DFT results

Q: What does DFT-LDA give for a neutral In vacancy (6-fold site) in Zn3In2S6 (space group P3m1) (33-atom cell, from the pure elements) (remark: doubtful: it includes the strain energy of another functional's geometry)?
A: The defect formation enthalpy ΔHf is 5.05 eV.

Task: estimate the DFT (PBE) result for the (11-20) face of NbMo2CN2 (space group #156) (5.8 Å thick film).
Answer: surface energy 2.57 J m-2